Simulation summary

trigonal Pt3 Se1 Te5 [P31m]; DFT (PBEsol); density of states N(E) averaged over approximately E$_F$ ± 0.2 eV: 0.380 states/eV per atom; G$_{VRH}$: 37.12 GPa; VRH-averaged elastic modulus E: 93.25 GPa; c$_{11}$: 162.0 GPa; c$_{12}$: 56.12 GPa; c$_{13}$: 38.72 GPa
(110)-oriented monoclinic Pt3 S2 Se2 Te2 surface [C2/m], 11.0 Å film; hybrid DFT (HSE06); work function Φ: 5.4 eV